Calculated properties

r2SCAN+rVV10 gives monoclinic SrAl₄O₇(100) covered by hexagonal NbAu₂(101̄0) a shortest distance across of 2.03 Å and an interface dipole of 2.37 eV.
r2SCAN+rVV10 predicts that monoclinic As₂Se₃(010) covered by hexagonal GdInO₃(101̄0) has a work of separation of 0.43 J/m², a shortest distance across of 2.76 Å and an interface dipole of 0.03 eV.
r2SCAN with HSE06 band edges predicts that Au on Ga2AsSb(110) (remark: this method failed a lab check: a barrier's change between two contacts on one III–V crystal; this method failed a lab check: a barrier's change between two nitrides or other such compounds on Si or Ge) has an electron barrier of 0.26 eV and a hole barrier of 0.15 eV.
DFT (r2SCAN) predicts that ZrRu on GaAs(001) has an interface energy of 0.82 J/m².
hybrid DFT (HSE06) predicts that cubic GaSb(100) grown on cubic CdSe(100), coincidence cell 3 (remark: this method missed its lab check) has a conduction offset (film less substrate) of 0.48 eV.
r2SCAN with HSE06 band edges gives the NbCr₂/SiGe(110) metal-semiconductor junction (remark: this method failed its lab check) an electron barrier of 0.61 eV and a hole barrier of 0.42 eV.
DFT (r2SCAN) predicts that Ni3Sn4 on GaSb(001) has an interface energy of 0.67 J/m².
r2SCAN+rVV10 with HSE06 band edges predicts that Fd-3m Ge(110) on P-4m2 AlInAs2(100) [zincblende (110)] (remark: not checked against measurements) has a valence offset (film less substrate) of 0.79 eV and a conduction offset (film less substrate) of 0.06 eV.
r2SCAN+rVV10 with HSE06 band edges gives cubic Cu₃TaSe₄(100) grown on orthorhombic Sr₃P₄(110) a valence offset (film less substrate) of -0.90 eV and a conduction offset (film less substrate) of -0.01 eV.
r2SCAN with hybrid band edges predicts that amorphous Dy₂Hf₂O₇ on GaN (remark: a learned potential made the glass; 4f levels left out) has a hole barrier of 1.132 eV.
r2SCAN+rVV10 with HSE06 band edges gives P63mc CdSe(11-20) on Fm-3m MgS(100) a valence offset (film less substrate) of 0.29 eV and a conduction offset (film less substrate) of -2.09 eV.
r2SCAN+rVV10 with HSE06 band edges gives Pnma GdScO3(001) on P-4m2 InGaP2(100) [zincblende (110)] (remark: 4f levels left out) a valence offset (film less substrate) of -2.39 eV and a conduction offset (film less substrate) of 2.12 eV.
r2SCAN+rVV10 with HSE06 band edges gives tetragonal AlGaAs₂(112) [zincblende (110)] grown on half-Heusler DyNiSb(110) (remark: 4f levels left out) a valence offset (film less substrate) of -0.50 eV and a conduction offset (film less substrate) of 0.82 eV.
DFT (r2SCAN) gives the TiSi₂/Si(001) metal-semiconductor junction, with interfacial Li an interface energy of 1.42 J/m².
r2SCAN+rVV10 predicts that Pnma Ir2Si(010) on R-3m LaSb5O12(10-14) (remark: this method failed a lab check: work of separation) has a work of separation of 1.77 J/m².
r2SCAN with HSE06 band edges predicts that the Ta₂Ni/β-Ga₂O₃(001) metal-semiconductor junction (remark: this method failed its lab check) has an electron barrier of -0.05 eV and a hole barrier of 4.24 eV.
r2SCAN+rVV10 gives I41/a SrZnF4(112) on R-3m Sr2NI(0001) a work of separation of 0.45 J/m², a shortest distance across of 2.37 Å and an interface dipole of -0.35 eV.
r2SCAN+rVV10 gives tetragonal CuBSe₂(101) covered by tetragonal SrCu₂O₂(101) a work of separation of 1.47 J/m², a shortest distance across of 1.32 Å and an interface dipole of -1.87 eV.
r2SCAN+rVV10 with HSE06 band edges predicts that Ir(111)/tetragonal zirconia-type HfO₂(001) has an electron barrier of 2.51 eV.
r2SCAN+rVV10 gives tetragonal BaWO₄(001) covered by B2 HoMg(100) a shortest distance across of 2.13 Å and an interface dipole of 0.29 eV.
DFT (r2SCAN) gives the ScAg₄/InP(001) metal-semiconductor junction an interface energy of 0.24 J/m².
DFT (r2SCAN) gives the ScB₂/Cd₂SeTe(001) metal-semiconductor junction an interface energy of 0.43 J/m².
r2SCAN+rVV10 with HSE06 band edges predicts that single-layer ZrS₂/Sb(011̄2) (remark: this method failed a lab check: a barrier's change between two contacts, against spectra) has an electron barrier of 0.267 eV and a hole barrier of 1.719 eV.
r2SCAN+rVV10 gives Co(0001) on C-ended WC(0001) (tungsten carbide structure) a spacing of 1.44 Å.